Calculated properties

| Formula | Space group | Theory | Remark | Result |
|---|---|---|---|---|
| monoclinic ZrTi2N3 | C2/c | SCAN | doubtful: it includes the strain energy of another functional's geometry | heat of formation -1.9 eV/atom |
| monoclinic Mg3Hg3Se5S | Cm | AM05 | - | volume 28 Å³ per atom |